Calculated properties

- CdInSbSe, (11-20) film, ~9 Å thick, indexed on the ordered crystal's axes, outermost Sb replaced by As: HISS+SOC ionization potential 5.77 eV
- tetragonal K2TlPO4 (#121): DFT-PBEsol (remark: doubtful) hole mass (harmonic mean over directions) 4.263 m_e
- Sn3GeSi2 (I-4m2), neutral Sn vacancy (next to 2 Ge and 2 Si), 30-atom cell: hybrid DFT (HSE06) calculated widest gap near the Fermi level 0.271 eV, calculated gap between filled and empty levels 0.000 eV
- Cu2Bi2O2SSe (P4mm), sheet, 2 layers: PBEsol+D3(BJ) (remark: doubtful) work function 6.05 eV